- non-crystalline InGaZnO₄ formed by cooling at 270 kelvin per picosecond, Zn atom (bonded to 4 O; 2.42 Å from the defect) at interstitial H (charge -1; as H on metal; nearest metals Zn at 1.7 Å, Zn at 1.7 Å, Zn at 2.4 Å, Zn at 2.5 Å and Zn at 3.0 Å): r²SCAN (remark: not checked against measurements; a learned potential made the glass; usually not the lowest form at this charge; without the cell's charged background, about 0.2 eV higher per unit of positive charge; with the core hole its sign may differ) initial-state zinc 1s core-electron binding energy minus its mean value in the film without defects 0.08 eV, Zn 1s binding energy shift without final-state effects, relative to the same atom in the absence of the defect -0.42 eV